DFT results

c-silicon, Ru at an interstitial site (Ru_{i}), charge 0, spin 1, about Td symmetry / r2SCAN on HSE06 geometries / total net spin on ruthenium atoms 0.98 electrons / total net spin on silicon atoms 1.02 electrons